First-principles data

We ran rev-vdW-DF2 on a 4-atom niobium nucleus on the clean GaN(10-10) surface (best structure from the search, no reaction with the substrate) (remark: the same calculation in r2SCAN+rVV10 missed its lab check; rests on an intact structure that is metastable against reacting with the surface; the flat form isn't level) and found that its binding energy relative to separate adsorbed clusters of 2 and 2 atoms (positive if bound) is 1.59 eV.